Simulation summary

We ran MACE-MPA-0 (machine-learned potential) on PdCoRhV (No. 47) and found that its ΔEf is -0.20 eV per atom.
When GaZn₂Lu (No. 63) is calculated with GGA-PBEsol, the volume per atom is 17.1 Å3/atom.
We ran SevenNet-0 (machine-learned potential) on SrHOI (No. 186) and found that its arithmetic mean of the Voigt and Reuss shear moduli is 13.11 GPa, its E_Hill is 34.52 GPa, its elastic tensor component C11 is 56.67 GPa, its elastic tensor component C12 is 24.57 GPa, its elastic tensor component C13 is 15.88 GPa and its elastic tensor component C33 is 56.44 GPa.
We ran MS2 on Ga₂CuTe₄ (No. 111) (remark: doubtful: it includes the strain energy of another functional's geometry) and found that its ΔEf is -0.21 eV per atom.
We ran r²SCAN on Ta₃TiSi₂C₆ (No. 156) and found that its a is 3.277 Å, its lattice parameter c is 16.44 Å, its mass density is 7.811 g/cm^3 and its average nearest-neighbor distance is 1.980 Å.
When LiHSe (Cc) is calculated with GGA-PBEsol, the ΔEf is -0.64 eV per atom.
When V5NiSi2 (P-4m2) is calculated with r²SCAN, the volume per atom is 12.4 Å3/atom.
When BiInBa₂O₆ (No. 123) (P4/mmm order with 67% unlike pairs) is calculated with WC (remark: doubtful: it includes the strain energy of another functional's geometry), the relative energy E_rel (reference: Fm-3m ordering) is 14.55 meV per atom.